According to harmonic transition-state theory on rev-vdW-DF2, the elementary step CH3CH2OH* → CH2CH2OH* + H* on CO-covered Rh(111) with 9.9 preadsorbed CO per nm² (surface cell area 1.01 nm²) (remark: this method missed its lab check on clean surfaces' barriers) has a log10(k_f/s⁻¹) at 200 °C of 3.9, a log10(k_f/s⁻¹) at 300 °C of 5.3, a log10(k_f/s⁻¹) at 400 °C of 6.4 and a log10 of the reverse rate constant in s⁻¹ at 300 °C, per site at unit coverages of 10.1. According to harmonic transition-state theory on rev-vdW-DF2, the step in which adsorbed MoF5 and adsorbed B react to give adsorbed MoF4 and adsorbed BF on Mo(110) (remark: this method missed its lab check on barriers; a lower path, on which other bonds change too, may exist) has a log₁₀(k_1/s⁻¹), forward step, per site with θ = 1 for each adsorbed reactant, T = 200 °C of 1.1, a log₁₀(k_1/s⁻¹), forward step, per site with θ = 1 for each adsorbed reactant, T = 300 °C of 3.3, a log₁₀(k_1/s⁻¹), forward step, per site with θ = 1 for each adsorbed reactant, T = 400 °C of 4.8 and a log10 of the reverse rate constant in s⁻¹ at 300 °C, per site at unit coverages of -6.0. According to harmonic transition-state theory on RPBE//rev-vdW-DF2, the reaction Co(CH3NC(CH2)NCH3)(Me-amd)* → Co(Me-amd)* + CH3NC(CH2)NCH3* on Si-terminated CoSi2(111) (Me-amd: N,N'-dimethylacetamidinate) (remark: the barrier may be too low, as DFT didn't follow the whole path) has a log10(k_f/s⁻¹) at 200 °C of 5.2, a log10(k_f/s⁻¹) at 300 °C of 6.9, a log10(k_f/s⁻¹) at 400 °C of 8.0 and a log10 of the reverse rate constant in s⁻¹ at 300 °C, per site at unit coverages of -2.3. According to harmonic transition-state theory on r2SCAN+rVV10//rev-vdW-DF2, the surface reaction MoO(NH2)Cl(ads) → MoO(NH)Cl(ads) + H(ads) on the Mo/N-terminated (001) plane of β-Mo2N (remark: the same calculation in rev-vdW-DF2 missed its lab check on barriers) has a log10(k_f/s⁻¹) at 200 °C of -1.6, a log10(k_f/s⁻¹) at 300 °C of 1.0, a log10(k_f/s⁻¹) at 400 °C of 2.8 and a log10 of the reverse rate constant in s⁻¹ at 300 °C, per site at unit coverages of 2.2. According to harmonic transition-state theory on RPBE//rev-vdW-DF2, the reaction Ru(CH3NC(CH2)NCH3)* → Ru* + CH3NC(CH2)NCH3* on Ru(10-11) has a log10(k_f/s⁻¹) at 200 °C of 3.9, a log10(k_f/s⁻¹) at 300 °C of 5.5, a log10(k_f/s⁻¹) at 400 °C of 6.6 and a log10 of the reverse rate constant in s⁻¹ at 300 °C, per site at unit coverages of 4.6. According to harmonic transition-state theory on rev-vdW-DF2, the elementary step CNH2* + * → NH2* + C* on Ir(111) (remark: this method missed its lab check on barriers) has a log10(k_f/s⁻¹) at 200 °C of -6.2, a log10(k_f/s⁻¹) at 300 °C of -2.9, a log10(k_f/s⁻¹) at 400 °C of -0.6 and a log10 of the reverse rate constant in s⁻¹ at 300 °C, per site at unit coverages of 1.8. According to harmonic transition-state theory on optB88-vdW//rev-vdW-DF2, the reaction CH2C(O)CH2O* → CH2C(CH2)O* + O* on Cu(111) (remark: the same calculation in rev-vdW-DF2 missed its lab check on barriers) has a log10(k_f/s⁻¹) at 200 °C of 3.1, a log10(k_f/s⁻¹) at 300 °C of 4.8, a log10(k_f/s⁻¹) at 400 °C of 6.1 and a log10 of the reverse rate constant in s⁻¹ at 300 °C, per site at unit coverages of 7.0. According to harmonic transition-state theory on optB88-vdW//rev-vdW-DF2, scission of SiF2I* into SiF2* and I* on the (011) face of IrSi terminated by Si (axes b < a < c) (remark: the same calculation in rev-vdW-DF2 missed its lab check on barriers) has a log10(k_f/s⁻¹) at 200 °C of 11.4, a log10(k_f/s⁻¹) at 300 °C of 11.5, a log10(k_f/s⁻¹) at 400 °C of 11.6 and a log10 of the reverse rate constant in s⁻¹ at 300 °C, per site at unit coverages of 7.1. According to harmonic transition-state theory on optB88-vdW//rev-vdW-DF2, the reaction TiCpCl2* + AlH(CH3)2Cl* → Ti(CH3)CpCl2* + AlH(CH3)Cl* on Al-terminated Al3Ti(110) (remark: the same calculation in rev-vdW-DF2 missed its lab check on barriers; a much lower path may exist) has a log₁₀(k_1/s⁻¹), forward step, per site with θ = 1 for each adsorbed reactant, T = 200 °C of -6.7, a log₁₀(k_1/s⁻¹), forward step, per site with θ = 1 for each adsorbed reactant, T = 300 °C of -3.2, a log₁₀(k_1/s⁻¹), forward step, per site with θ = 1 for each adsorbed reactant, T = 400 °C of -0.8 and a log10 of the reverse rate constant in s⁻¹ at 300 °C, per site at unit coverages of 1.5. According to harmonic transition-state theory on optB88-vdW//rev-vdW-DF2, the reaction MoCl4* + Si* → MoCl3* + SiCl* on Si-terminated hexagonal MoSi2(10-11) (remark: the same calculation in rev-vdW-DF2 missed its lab check on barriers; the surface itself rearranges) has a log₁₀(k_1/s⁻¹), forward step, per site with θ = 1 for each adsorbed reactant, T = 200 °C of 9.2, a log₁₀(k_1/s⁻¹), forward step, per site with θ = 1 for each adsorbed reactant, T = 300 °C of 9.8, a log₁₀(k_1/s⁻¹), forward step, per site with θ = 1 for each adsorbed reactant, T = 400 °C of 10.2 and a log10 of the reverse rate constant in s⁻¹ at 300 °C, per site at unit coverages of 2.0. At the harmonic transition-state theory on optB88-vdW//rev-vdW-DF2 level, the reaction W(N(CH3)2)* + H* → W* + HN(CH3)2* on W(110) (remark: the same calculation in rev-vdW-DF2 missed its lab check on barriers; the saddle is only one stage's, and another may be higher; DFT didn't follow the whole path) shows a log₁₀(k_1/s⁻¹), forward step, per site with θ = 1 for each adsorbed reactant, T = 200 °C of -0.5, a log₁₀(k_1/s⁻¹), forward step, per site with θ = 1 for each adsorbed reactant, T = 300 °C of 2.0, a log₁₀(k_1/s⁻¹), forward step, per site with θ = 1 for each adsorbed reactant, T = 400 °C of 3.7 and a log10 of the reverse rate constant in s⁻¹ at 300 °C, per site at unit coverages of 8.1. According to harmonic transition-state theory on optB88-vdW//rev-vdW-DF2, the surface reaction CH3OH* → CH2OH* + H* on the Si-terminated MnP-type RhSi(011) surface (axes b < a < c) (remark: the same calculation in rev-vdW-DF2 missed its lab check on barriers) has a log10(k_f/s⁻¹) at 200 °C of -2.6, a log10(k_f/s⁻¹) at 300 °C of -0.1, a log10(k_f/s⁻¹) at 400 °C of 1.7, a log10 of the reverse rate constant in s⁻¹ at 300 °C, per site at unit coverages of 1.3 and a log10 of the reactive sticking probability at 300 °C of -8.8. At the harmonic transition-state theory on RPBE//rev-vdW-DF2 level, the reaction cyclo[CH(SiCl3)CHCHCHCH]* → cyclo[CH(SiCl2)CHCHCHCH]* + Cl* on Si-terminated Mo3Si(110) (remark: DFT didn't follow the whole path; the reactant is unbound in this method, so this means little) shows a log10(k_f/s⁻¹) at 200 °C of 7.1, a log10(k_f/s⁻¹) at 300 °C of 8.2 and a log10(k_f/s⁻¹) at 400 °C of 9.0. According to harmonic transition-state theory on RPBE//rev-vdW-DF2, chlorine transfer from adsorbed SiClOC(CH3)(CHC(CH3)(O)) to the Ru/Si-terminated (110) surface of CsCl-structured RuSi (forming SiOC(CH3)(CHC(CH3)(O))* + Cl*) has a log10(k_f/s⁻¹) at 200 °C of 7.7, a log10(k_f/s⁻¹) at 300 °C of 8.9, a log10(k_f/s⁻¹) at 400 °C of 9.8 and a log10 of the reverse rate constant in s⁻¹ at 300 °C, per site at unit coverages of 10.4.